Computed values

When Al$_{2}$Se$_{5}$ [Cc, No. 9] is calculated with PET-MAD-S 1.6+D3(BJ) (machine-learned potential), the formation energy per atom is -0.68 eV atom⁻¹.
We ran DFT-HSE06 on the (100) surface of BaPt2Ga2 [P4/nmm] (4.4 Å film) (remark: doubtful) and found that its average DOS within approximately ±0.2 eV of the Fermi level is 0.334 states/eV per atom.
When the (110) surface of CaLaNiCu [Amm2] (7.1 Å film) is calculated with DFT (LDA) (remark: doubtful: it includes the strain energy of another functional's geometry), the surface energy σ is 0.94 J/m².
When a neutral Se vacancy (site 2 of 4) in a sheet of Hf2TiSe4Te2 (27-atom cell, from the pure elements) is calculated with MS-PBEl (remark: doubtful: it includes the strain energy of another functional's geometry), the formation enthalpy is 2.80 eV.
When Sr3Cu2Ga7 [C2/m] is calculated with DFT-r2SCAN, the cell parameter a is 9.813 angstrom, the cell length b is 5.669 angstrom and the unit cell dimension c is 9.269 angstrom.
We ran r2SCAN+SOC on a (11-20) slab of ordered Hf$_{0.75}$Ti$_{0.25}$P [P3m1, No. 156] (3.6 Å film) and found that its average DOS within approximately ±0.2 eV of the Fermi level is 0.433 states/eV per atom.
When a (110) slab of Pb$_{3}$Sn$_{2}$SeTe$_{4}$ [I4/mmm, No. 139] (9.5 Å film) is calculated with HISS (remark: doubtful: it includes the strain energy of another functional's geometry), the surface energy σ is 0.22 J/m².
We ran DD-RSH-CAM on Mn substituting for Zr in ZrGeO$_{4}$ [C2/c, No. 15] (1 in 4) and found that its calculated largest gap near E$_{F}$ is 2.782 eV, its calculated E$_{LUMO}$ − E$_{HOMO}$ is 2.782 eV, its total magnetization of the cell is 3 μ_B and its max. atomic spin moment m$_{s}$ is 3.599 μ_B.
We ran r2SCAN+D3(BJ) on the (11-20) surface of CdHg3ZnTe5 [R3m] (9.1 Å film) and found that its E$_{vac}$ − E$_{CBM}$ is 4.01 eV.
When W substituting for Ca in SrCaGaSi [Amm2, No. 38] (1 in 7) is calculated with rev-vdW-DF2, the average DOS within approximately ±0.4 eV of the Fermi level is 0.556 states/eV per atom.
We ran DFT (LDA) on Rb2TlCl5 [I4mm] and found that its calculated energy gap is 2.17 eV.
We ran r2SCAN+rVV10 on Ag substituting for Mg (site 3 of 3) in Mg$_{3}$Cd$_{3}$S$_{5}$Se [Pm, No. 6] (1 in 6) (remark: doubtful: the moment doesn't fit the electron count, so bands are partly filled on this k-mesh) and found that its total magnetization of the cell is 0.746 μ_B and its max. atomic spin moment m$_{s}$ is 0.149 μ_B.
When Zn$_{4}$Sn$_{4}$PNAs$_{6}$ [P1, No. 1] is calculated with PBEsol+D3(BJ) (remark: doubtful: it includes the strain energy of another functional's geometry), the formation energy per atom is -0.05 eV atom⁻¹.
When ordered YAs$_{0.2}$Sb$_{0.8}$ [I4/mmm, No. 139] is calculated with r2SCAN+SOC (remark: doubtful: it includes the strain energy of another functional's geometry), the formation energy per atom is -1.48 eV atom⁻¹.
We ran DFT-r2SCAN on a sheet of brucite-type H$_{2}$CoO$_{2}$ (2 layers) and found that its work function φ is 1.81 eV.
When Se substituting for S in Y$_{8}$BTe$_{4}$S$_{3}$ [R-3m, No. 166] (1 in 6) is calculated with HSE12s, the average DOS within approximately ±0.4 eV of the Fermi level is 0.283 states/eV per atom.
We ran DFT-PBEsol on a neutral As vacancy in half-Heusler LiZnAs [F-43m] (48-atom cell) (remark: doubtful) and found that its total magnetization of the cell is 0.330 μ_B and its max. atomic spin moment m$_{s}$ is 0.015 μ_B.
We ran DFT-PBEsol on TiVWFe5Co4 [P1] and found that its average DOS within approximately ±0.4 eV of the Fermi level is 1.249 states/eV per atom, its DOS spin polarization near E$_{F}$ is -18.67 %, its max. atomic spin moment m$_{s}$ is 1.141 μ_B and its enthalpy of mixing ΔH$_{mix}$ from the R3m end members TiVWCo$_{9}$ and TiVWFe$_{9}$ is 0.573 meV atom⁻¹.
We ran PET-OMAD-S (machine-learned potential) on ZrNb$_{2}$WN$_{4}$ [P3m1, No. 156] and found that its lowest zone-centre optic mode frequency (negative when imaginary) is 97.68 1/cm.
We ran DFT-r2SCAN on a neutral Ge vacancy (site 1 of 2) in ZrGe$_{5}$N$_{8}$ [I-4, No. 82] (28-atom cell) and found that its average outward displacement of the defect's nearest neighbors is 0.105 angstrom and its maximum atomic displacement in the host lattice is 0.424 angstrom.
When Y4AsSe3 [Pm-3m] is calculated with OFR2, the average DOS within approximately ±0.4 eV of the Fermi level is 0.438 states/eV per atom.
When the (100) surface of LaY2In [I-4m2] (7.1 Å film) is calculated with vdW-DF-cx (remark: doubtful: it includes the strain energy of another functional's geometry), the surface energy σ is 1.24 J/m².
When a (100) slab of Mg$_{2}$ZnSSe$_{2}$ [Cmc2$_{1}$, No. 36] (12.3 Å film) is calculated with DFT-PBEsol, the IP is 6.10 eV.
We ran DFT-PBEsol on a (10-10) slab of NiAuSn$_{6}$ [R-3, No. 148] (5.5 Å film) and found that its work function φ is 4.24 eV.